formula & space group & method & result \\
\hline
BrCl$_{3}$NaRbTl$_{2}$ & Pm & DFT (r2SCAN) & theoretical density 4.435 g/cm^3; average nearest-neighbor distance 2.994 Å; unit-cell edge length a 7.939 Å; lattice constant b 4.404 Å; unit-cell edge length c 8.043 Å; conventional-cell β 110.5 ° \\
B$_{6}$Hf$_{2}$Y & P6/mmm & DFT (r2SCAN) & theoretical density 8.918 g/cm^3; average nearest-neighbor distance 2.049 Å; unit-cell edge length a 5.526 Å; unit-cell edge length c 3.596 Å; average of the 12 shortest interatomic distances from the Y site 2.594 Å \\
Sc3InO & Pm-3m & DFT (r2SCAN) & theoretical density 5.029 g/cm^3; average nearest-neighbor distance 2.406 Å; unit-cell edge length a 4.443 Å; average of the 12 shortest interatomic distances from the In site 3.142 Å \\
Ba$_{2}$CaSi$_{6}$ & R-3 & DFT (r2SCAN) & theoretical density 3.661 g/cm^3; average nearest-neighbor distance 2.688 Å; unit-cell edge length a 6.918 Å; unit-cell edge length c 15.87 Å; mean Ba–neighbor distance (6 nearest neighbors) 3.254 Å; mean Ca–neighbor distance (6 nearest neighbors) 3.172 Å \\
Ge3Sn & P-3m1 & DFT (r2SCAN) & theoretical density 5.412 g/cm^3; average nearest-neighbor distance 2.502 Å; unit-cell edge length a 4.171 Å; unit-cell edge length c 13.71 Å; average of the 4 shortest interatomic distances from the Sn site 2.654 Å \\
Cu$_{4}$HfPd & F-43m & DFT (r2SCAN) & theoretical density 11.22 g/cm^3; average nearest-neighbor distance 2.548 Å; unit-cell edge length a 6.833 Å; average of the 16 shortest interatomic distances from the Pd site 2.864 Å \\
As$_{3}$B$_{4}$In$_{3}$P$_{4}$ & R3m & DFT (r2SCAN) & theoretical density 4.975 g/cm^3; average nearest-neighbor distance 2.176 Å; unit-cell edge length a 3.135 Å; unit-cell edge length c 86.63 Å; average of the 4 shortest interatomic distances from the B site 1.951 Å \\
HfTiW & Imma & DFT (r2SCAN) & theoretical density 12.44 g/cm^3; average nearest-neighbor distance 2.796 Å; unit-cell edge length a 5.212 Å; lattice constant b 5.582 Å; unit-cell edge length c 7.530 Å; average of the 16 shortest interatomic distances from the Hf site 3.186 Å \\